First-principles data

Within DFT-LDA, a freestanding sheet of Ge1 Sb1 Sc1 Te4 [R3m] (layer number N = 1) (remark: doubtful) is found to have a conduction band minimum below the vacuum level of 4.6 eV.
Within GGA-PBE, the (010) surface of O4 Ti1 V1 [Cmmm] (d_slab = 6.6 Å) is found to have a conduction band minimum below the vacuum level of 5.2 eV.
The (010) surface of sinoite (disilicon dinitride oxide) (d_slab = 5.5 Å) was studied in GGA-PBEsol, where its conduction band minimum below the vacuum level equals 3.8 eV.
Within HSE, the (100) surface of In2 S1 Te1 [Pmn2_1] (d_slab = 6.3 Å) (remark: doubtful: the step to a band edge, which was taken from another method's bands, may not hold here) is found to have a conduction band minimum below the vacuum level of 4.7 eV.
Within PBE0@PBE, the (010) surface of hafnium(IV) silicate (HfSiO4) [Cmmm] (d_slab = 9.8 Å) is found to have a conduction band minimum below the vacuum level of 4.8 eV.
Within r2SCAN+D3(BJ), a sheet of WSeS [C2/m] (4 layers) is found to have a conduction band minimum below the vacuum level of 3.9 eV.
Within GGA-PBEsol, the (10-10) surface of Mg1 O2 Zn1 [R-3m] (d_slab = 5.2 Å) is found to have a conduction band minimum below the vacuum level of 3.4 eV.
Within GGA-PBEsol, the (010) surface of Mg1 O3 Zn2 [Imm2] (d_slab = 14.5 Å) is found to have a conduction band minimum below the vacuum level of 4.6 eV.
The (100) surface of stishovite (SiO2) [P42/mnm] (14.8 Å film) was studied in HSE06@PBE, where its conduction band minimum below the vacuum level equals 3.4 eV. Experimentally, SiO2 (amorphous) has an electron affinity of 0.9 eV (300 K, approximate).
Within r²SCAN, the (11-20) surface of Li2 N2 Sn1 [P-3m1] (d_slab = 9.8 Å) is found to have a conduction band minimum below the vacuum level of 3.4 eV.
Within GGA-PBE, a freestanding sheet of Mo3 S4 Te2 [Cm] (layer number N = 1) (remark: doubtful) is found to have a conduction band minimum below the vacuum level of 3.3 eV.
The (110) surface of zinc blende gallium mononitride [F-43m] (d_slab = 8.0 Å) was studied in PBE0@PBE, where its conduction band minimum below the vacuum level equals 3.5 eV. In the lab, GaN (P63mc) shows an electron affinity of 4.1 eV.
The (100) surface of Ba1 Br1 Cl1 [P4/nmm] (d_slab = 9.9 Å) was studied in SCAN, where its conduction band minimum below the vacuum level equals 1.7 eV.
The (11-20) surface of Cd1 Mg1 S2 [P3m1] (d_slab = 8.2 Å) was studied in DFT-LDA, where its conduction band minimum below the vacuum level equals 4.1 eV.
Within HSE, the (110) surface of gallium(III) antimonide (GaSb) (d_slab = 11.0 Å) is found to have a conduction band minimum below the vacuum level of 3.8 eV. Experiment gives it an electron affinity of 4.06 eV (single crystal, (110) face, photoelectric threshold minus gap).
The (100) surface of Mg5 O6 Zn1 [C2/m] (d_slab = 12.8 Å) was studied in GGA-PBE, where its conduction band minimum below the vacuum level equals 2.0 eV.
Within PBE+D3(BJ), the (110) surface of chalcopyrite CGSe [I-42d] (d_slab = 7.9 Å) is found to have a conduction band minimum below the vacuum level of 3.9 eV. Experimentally, CuGaSe2 (I-42d) has an electron affinity of 4 eV.
A sheet of GeSb2STe3 [R3m] (1 layer) was studied in rev-vdW-DF2 (remark: doubtful), where its conduction band minimum below the vacuum level equals 4.3 eV.
A freestanding sheet of molybdenum(IV) telluride (MoTe2) was studied in HSE, where its conduction band minimum below the vacuum level equals 3.5 eV.
Within GGA-PBEsol, the (11-20) surface of Zn3S2Se [P3m1] (7.7 Å film) is found to have a conduction band minimum below the vacuum level of 3.7 eV.
The (100) surface of Ge2 Si1 [C2/m] (18.0 Å thick hydrogen-passivated film) was studied in HSE06@PBE, where its conduction band minimum below the vacuum level equals 3.4 eV.
Within PBE0@PBE, the (100) surface of zirconium(IV) oxide (ZrO2) [Pca2_1] (d_slab = 5.3 Å) is found to have a conduction band minimum below the vacuum level of 2.5 eV. When ZrO2 (phase not stated) is measured, the electron affinity is 2.07 eV.
Within GGA-PBE, a freestanding sheet of In1 Sb1 Se2 Te1 (remark: doubtful) is found to have a conduction band minimum below the vacuum level of 4.7 eV.
Within GGA-PBE, a freestanding sheet of diarsenic triselenide (As2Se3) is found to have a conduction band minimum below the vacuum level of 3.5 eV.